Computed values

When TaNb2Mo in I4/mmm is calculated with r2SCAN, the N_5d(E_F) of Ta in states/(eV·Ta atom) is 0.83, the N_4d(E_F) of Nb in states/(eV·Nb atom) is 0.97 and the N_4d(E_F) of Mo in states/(eV·Mo atom) is 0.91. We ran r2SCAN on Pr3Si2S8I in C2/c and found that its V_zz(Si) is -0.88 ×10²¹ V/m², its Si-site field-gradient asymmetry parameter is 0.38, its V_zz(I) is -22.3 ×10²¹ V/m², its I-site field-gradient asymmetry parameter is 0.31, its absolute value of eQV_zz/h at the iodine nucleus is 371 MHz and its highest NQR transition frequency for I is 109 MHz. When CaIrSi2 in Cmcm is calculated with r2SCAN, the mean net atomic charge of Ca from Bader analysis is 1.41 e, the mean net atomic charge of Ir from Bader analysis is -2.25 e and the mean net atomic charge of Si from Bader analysis is 0.42 e. When BaAu2SnSe4 in Ama2 is calculated with r2SCAN+rVV10, the E_hull is 96 meV/atom, the cohesion energy is 3.75 eV per atom, the density is 7.07 g/cc and the ΔH_f (incl. SOC) is -0.717 eV per atom.